Calculated properties

When an oxygen monovacancy adjacent to silicon at the hafnium position in ferroelectric orthorhombic hafnium oxide (charge +1, spin 1/2, on the O site with 4 Hf at a mean 2.18 Å, about C1 symmetry, nucleus: O with 4 Hf at 2.12 to 2.32 Å, 4.11 Å from the atom with the most spin) is calculated with PBEsol on HSE06 geometries (remark: the electron may be partly the host's own), the ¹⁷O A_iso is -4.96 MHz, the axial component of the ¹⁷O hyperfine tensor, (A∥ − A_iso)/2 is -2.49 MHz and the net spin within the atom's Voronoi cell is 0.045 electrons.